Computed values

rev-vdW-DF2 gives a film with its surfaces parallel to the (101) planes of TaAu (~12 Å slab cut parallel to {111} of the cubic parent structure, with Nb occupying the outermost Ta sites) an average DOS within approximately ±0.2 eV of the Fermi level of 0.823 states/eV per atom.
vdW-DF predicts that ScAgSn(11-20) (P-6m2, No. 187) (7.0 Å thick layer) has an average DOS within approximately ±0.2 eV of the Fermi level of 0.777 states/eV per atom.
HSE06 predicts that the (110) surface of Ru2PtNiAl4 (P4mm) (10.6 Å film) has an average DOS within approximately ±0.2 eV of the Fermi level of 0.292 states/eV per atom.
PBEsol gives HfCoSi3(010) (Cmmm, No. 65) (10.2 Å thick layer) an average DOS within approximately ±0.2 eV of the Fermi level of 0.759 states/eV per atom.